cubic MgTiIrRh [No. 216] | HISS | density of states within about 0.4 eV of the Fermi level 0.073 states/eV per atom
FeVO4 [Pnc2], Ti substituting for Fe, 1 in 4 | HISS (remark: not the ground state) | calculated widest gap near the Fermi level 1.309 eV | calculated gap between filled and empty levels 0.795 eV | net spin moment of the cell 14 μB | largest spin moment on one atom 4.210 μB; vs measured: undoped FeVO4 (P-1): optical gap 2.1 eV
orthorhombic SrNi$_{4}$P$_{2}$ [No. 65], (100)-oriented surface, 9.7 Å thick film | HSE06 | work function 4.11 eV
hexagonal ScPd$_{2}$Sn [No. 194], (10$\bar{1}$0)-oriented surface, 11.6 Å thick film | r2SCAN+SOC (remark: doubtful: it includes the strain energy of another functional's geometry) | surface energy 1.58 J/m2
tetragonal In$_{3}$Ga$_{2}$Te$_{5}$ [No. 139], (110)-oriented surface, 12.1 Å thick film | r2SCAN+SOC | work function 4.51 eV
BaNi4O8 [R-3m] | HSEsol | largest spin moment on one atom 1.674 μB
orthorhombic red lead (Pb$_{3}$O$_{4}$) [No. 55], (100)-oriented surface, 13.6 Å thick film | HSE06 | calculated band gap 2.29 eV; vs measured: bulk Pb3O4 (red lead, P42/mbc): band gap 2.14 eV
CdHg2Te3 [F222], (110) surface, 6.0 Å film | r2SCAN | electron affinity 4.18 eV